Compound, Case, Functional, Nearest-neighbor distance averaged over all atoms [Å], Shortest Si–X distance (X in the first shell) [Å], Longest Si bond length in the first coordination shell [Å]
HP3-silicon disulfide, "+2.25% uniaxial strain along [110], other dimensions held", r²SCAN, 2.139, 2.139, 2.140